DFT-HSE06 gives the neutral point defect v_{Si} (next to 2 Ge and 2 Si) in tetragonal SnGeSi4 in I-4m2, No. 119 (30-atom cell, chemical potentials of the pure elements) (remark: doubtful: it includes the strain energy of another functional's geometry) a defect formation energy of 3.76 eV. rVV10 gives W3S4Te2 in Cm a hole effective mass mh* harmonically averaged over directions of 0.869 m_0, an arithmetic mean of the Voigt and Reuss shear moduli of 31.35 GPa, a Young's modulus (Voigt–Reuss–Hill average) of 78.37 GPa and a Poisson's ratio νH in the Hill approximation of 0.250. r2SCAN+D3(BJ) predicts that monoclinic Bi2Sb4S4Te5 in Cm, No. 8 (remark: doubtful: the gap is so narrow that the bands may be inverted) has a hole effective mass mh* harmonically averaged over directions of 0.165 m_0. HSE12s predicts that the point defect Zn_{Ga} (next to 1 Ga, 1 S and 2 Te) in a sheet of ordered GaTe0.5S0.5 (1 of 16 replaced) (remark: doubtful) has a conduction band minimum below the vacuum level of 5.30 eV. DFT-PBEsol gives tetragonal NiSc5Mg4 in P4/mmm, No. 123 a C33 of 59.07 GPa, a C44 of 49.68 GPa, a largest atomic spin magnetic moment of 0.037 μB, a Poisson's ratio νH in the Hill approximation of 0.295, a longitudinal wave speed cL in a polycrystal of 5.554 km s⁻¹ and an aggregate shear-wave velocity VS of 2.992 km s⁻¹. DFT-PBEsol predicts that rhombohedral Ga3AlAuCu3Zr4 in R3m, No. 160 has an E_form of -0.43 eV/atom. DFT-HSE06 gives a (100)-oriented monoclinic Ti3Nb2C5 surface in C2/m, No. 12 (slab thickness = 13.3 Å) an E_vac − EF of 3.87 eV. PET-MAD-S 1.6 (machine-learned potential) predicts that the point defect Zn_{Ga} (site 5 of 8) in monoclinic Ga8P2As5Sb in Pm, No. 6 (1 of 16 replaced) has a substitutional energy of 0.44 eV.